formula	symmetry	system	theory	remark	result
RbIrPoO6	P312	neutral Po interstitial, 27-atom cell	r2SCAN	-	net spin moment of the cell 2 μB; largest spin moment on one atom 0.385 μB
hexagonal Gd2O3	P-3m1	H substituting for O (4-fold site), 1 in 18	r2SCAN	doubtful: the cell isn't fully relaxed	net spin moment of the cell 85 μB; largest spin moment on one atom 6.965 μB
BrCl2IMn2	Cm	Ag on the Mn site (next to 3 Br and 3 Cl), 1-in-8 replacement	SOGGA	doubtful: the moment doesn't fit the electron count, so bands are partly filled on this k-mesh	net spin moment of the cell 4.704 μB; largest spin moment on one atom 4.354 μB
AlAs2B	P-4m2	C on the B site, 1-in-8 replacement	MN15-L	doubtful: the moment doesn't fit the electron count, so bands are partly filled on this k-mesh	net spin moment of the cell 0.556 μB; largest spin moment on one atom 0.030 μB
ScGe2TaO8	I-4m2	N substituting for O (site 1 of 2), 1 in 32	r²SCAN+D3(BJ)	-	net spin moment of the cell 1 μB; largest spin moment on one atom 0.639 μB
ordered Mg0.25Cd0.75O	Cmmm	neutral vacant Mg site, 32-atom host supercell	LDA	doubtful	net spin moment of the cell 0.000 μB
Al2As8GaIn5	Pm	neutral vacant Al site (site 1 of 2), 32-atom host supercell	PBEsol	doubtful: the moment doesn't fit the electron count, so bands are partly filled on this k-mesh	net spin moment of the cell 0.517 μB; largest spin moment on one atom 0.106 μB
Ba3RuCu2O9	P-3m1	neutral Ru-on-Cu antisite, 30-atom cell	HSE06	doubtful	net spin moment of the cell 1 μB; largest spin moment on one atom 1.964 μB
MgO3Zn2	I-4m2	neutral vacant Mg site, 30-atom host supercell	r2SCAN	-	net spin moment of the cell 2 μB; largest spin moment on one atom 0.267 μB
Mg3Cd2Zn3S8	Pm	In substituting for Mg (site 3 of 3), 1 in 6	LDA	doubtful: the moment doesn't fit the electron count, so bands are partly filled on this k-mesh	net spin moment of the cell 0.555 μB; largest spin moment on one atom 0.168 μB
K5AgO2Cl2	Cmmm	neutral K vacancy (13-fold site), 30-atom cell	r²SCAN+D4	-	net spin moment of the cell 1 μB; largest spin moment on one atom 0.169 μB
O6ScY3	R-3	Hf on the Y site, 1-in-12 replacement	PBEsol	-	net spin moment of the cell 1 μB; largest spin moment on one atom 0.149 μB
S5SeZn6	P31m	neutral vacant Zn site (site 2 of 3), 36-atom host supercell	PBEsol	doubtful	net spin moment of the cell 0.218 μB; largest spin moment on one atom 0.051 μB
Rb2CoSe2	Ibam	neutral Se vacancy, 30-atom cell	r2SCAN	not the ground state	net spin moment of the cell 16 μB; largest spin moment on one atom 2.424 μB
Lu2Si2O7 (lutetium disilicate)	C2/m	Ba on the Lu site, 1-in-6 replacement	r2SCAN	-	net spin moment of the cell 1 μB; largest spin moment on one atom 0.159 μB
ScAu3O6	P-1	Pt substituting for Au (site 1 of 3), 1 in 9	r²SCAN+rVV10	-	net spin moment of the cell 1 μB; largest spin moment on one atom 0.405 μB
ordered CdS0.5Te0.5	R3m	neutral Cd-on-Te antisite (site 2 of 4), 48-atom host supercell	LDA	doubtful	net spin moment of the cell 0.000 μB
Pd5SnSe	P4/mmm	Mn substituting for Sn, 1 in 4	HSE06	-	net spin moment of the cell 6.649 μB; largest spin moment on one atom 4.572 μB
BaCo2S3	Cmcm	N substituting for S (4-fold site), 1 in 12	HSE06	-	net spin moment of the cell 19 μB; largest spin moment on one atom 2.427 μB
GeS (germanium(II) sulfide)	-	Al on the Ge site in a sheet, 1-in-16 replacement	r2SCAN	-	net spin moment of the cell 1 μB; largest spin moment on one atom 0.216 μB
CuF6Fr2	Fm-3m	O on the F site, 1-in-24 replacement	HSE06	-	net spin moment of the cell 7 μB; largest spin moment on one atom 1.502 μB
Cd3MgS3Se	P1	Bi on the Cd site (next to 3 S and 1 Se), 1-in-12 replacement	LDA	doubtful: the moment doesn't fit the electron count, so bands are partly filled on this k-mesh	net spin moment of the cell 0.833 μB; largest spin moment on one atom 0.524 μB
CdMgO4Zn2	Pmm2	neutral vacant Mg site, 32-atom host supercell	r2SCAN	-	net spin moment of the cell 2 μB; largest spin moment on one atom 0.386 μB
ordered ReS1.5Te0.5	P-1	I on the S site (site 2 of 3), 1-in-18 replacement	r²SCAN+D3(BJ)	-	net spin moment of the cell 1 μB; largest spin moment on one atom 0.468 μB